At the HSE06 ΔSCF on r²SCAN+rVV10 geometries level, a Cl atom (bonded to Al of the surface) of reacted Cl2 (split into Cl (on Al) and Cl (on N)) on pristine AlN (10-10) facet (coverage 1.08 per nm²) (remark: its lab check passed, but had no case like this; other products may be lower) shows an EB(Cl 2p3/2) (adsorbate-free surface E_vac = 0, calibrated to one experimental line) of 203.44 eV.